DFT results

| Formula | Symmetry | System | Theory | Remark | Result |
|---|---|---|---|---|---|
| a bilayer of HfSSe (Se-Hf-S from the bottom) on HfS2 sliding from AbC AbC to AbC BcA stacking | - | sites lettered from the bottom, anions in capitals, strained to a common lattice | LDA | not checked against measurements | peak interlayer shear stress out of AbC AbC stacking 635 MPa |
| wurtzite ZnO | - | V_Zn-H_i pair, total spin moment of 1 μB in the 0 charge state and 0 μB in the -1 charge state | HISS | - | ΔQ (0/-1) 2.95 amu^½ Å; largest shift in atomic position between the relaxed 0 and -1 charge states 0.19 Å |
| MoO2Cl2 on GaAs(110) with OH on all top Ga sites and H on all top As sites, one per site | - | adsorbed as the whole molecule, 0.74 per square nanometre | ωB97M-V//r²SCAN+rVV10 | not checked against measurements; the surface is metastable, as it has a lower form; at best metastable, as a reacted form is lower in r2SCAN+rVV10 | ΔE_ads (negative means binding) -1.23 eV |
| W atom inserted into amorphous Zr2Al2O7 | - | average of the lowest-energy sites of the cells | r2SCAN | not checked against measurements; a learned potential made the glass; an electronic state is unsure | (+/0) charge transition level above the VBM 3.15 eV |
| amorphous InZnO_x (In/Zn = 1/2) | - | O atom (bonded to 1 In and 3 Zn; to 5 Zn without the defect; 3.77 Å from the defect) at interstitial H (charge -1; as a hydroxyl; nearest metals Zn at 2.5 Å, Zn at 2.5 Å, In at 2.7 Å, In at 2.9 Å and Zn at 3.0 Å) | LAK on r²SCAN geometries | such values missed their lab check; a learned potential made the glass; it may ionize in a larger cell; metals trap two of the electrons, and in HSE06 such forms are almost never as stable as charge +1; includes a lasting rearrangement of the glass | electric quadrupole coupling constant C_Q of the O-17 nucleus 2.01 MHz |
| pristine Rh(111) | - | ordered monolayer of the thiol C6H6S (R-SH → RS* + ½ H2, R = phenyl), molecules packed at 4.02 per nm², 2 to a cell | r²SCAN+rVV10 on rev-vdW-DF2 geometries | not checked against measurements; a ring has leant over, and binds through its carbons | grafting energy per molecule from the vapour onto the ungrafted surface (favourable when negative) -2.43 eV |
| initially bare Ru(10-10), after adsorbing 6.5 Cl per nm² | - | 0.92 nm² cell | r²SCAN+rVV10 | from a provisional projection; r2SCAN+rVV10's magnetism here may be an artefact | initial-state average ICOHP of the back bonds to Ru left unbroken, for surface Ru that gains 1 added Cl neighbours -1.60 eV; final-state average ICOHP of the unbroken back bonds to Ru of surface Ru atoms having 1 added Cl neighbors -1.54 eV |
| wurtzite AlN | P63mc | C on N's site next to C on N's site, charge +3, spin 1/2, about Cs symmetry, nucleus: Al with 4 N at 1.87 to 1.91 Å, 3.8 Å from the atom with the most spin, mean of 2 alike | HSE06 | the isotropic part lacks core polarization | ²⁷Al principal hyperfine constant Aii (smallest in magnitude) 4.13 MHz; principal ²⁷Al hyperfine coupling of second-largest magnitude 4.42 MHz; largest-magnitude principal component of A(²⁷Al) 5.52 MHz |